Computed values

reaction Rh(MeCp)* + O* → Rh* + cyclo[C(CH3)(O)CHCHCHCH]* on Rh(100) by harmonic transition-state theory on r2SCAN+rVV10//rev-vdW-DF2 (remark: the same calculation in rev-vdW-DF2 missed its lab check on barriers; the saddle is only one stage's, and another may be higher; DFT didn't follow the whole path) -> log10 of the backward rate constant in s⁻¹ (300 °C, per site at unit coverages) 1.9
the reaction Ir(EtCp)(chd)* + O* → Ir(cyclo[CH2CHCHCHCHCH])(EtCp)* + OH* on Ir(100), chd: 1,3-cyclohexadiene by harmonic transition-state theory on r2SCAN+rVV10//rev-vdW-DF2 (remark: the same calculation in rev-vdW-DF2 missed its lab check on barriers; an adsorbate's ring lies on the surface, and has nearly left its metal; a lower path, on which other bonds change too, may exist) -> log10 of the backward rate constant in s⁻¹ (300 °C, per site at unit coverages) -35.8
HCOOH* → HCO* + OH* on the Ru(10-15) surface with 1.8 PhEt nm⁻² preadsorbed, 1.69 nm² cell, PhEt: ethylbenzene by harmonic transition-state theory on RPBE//rev-vdW-DF2 -> log10 of the backward rate constant in s⁻¹ (300 °C, per site at unit coverages) -0.3
surface reaction CH3OH(ads) + O(ads) → CH3O(ads) + OH(ads) on Mo(110) bearing 10.7 preadsorbed O per nm², simulation cell of 1.12 nm² in the surface plane by harmonic transition-state theory on rev-vdW-DF2 (remark: this method missed its lab check on clean surfaces' barriers; the layer rearranges into a lower form than its reference; the layer has a lower arrangement that the search missed; the layer rearranges into a higher form than its reference, and a lower one may exist) -> log10 of the backward rate constant in s⁻¹ (300 °C, per site at unit coverages) 1.9